## cation-ordered rocksalt Li$_3$NbO$_4$, H interstitial defect
DD-RSH-CAM results
transition level above valence band (+1/0): 5.63 eV
transition level below conduction band (+1/0): 1.74 eV
transition level above valence band (0/-1): 6.08 eV
transition level below conduction band (0/-1): 1.29 eV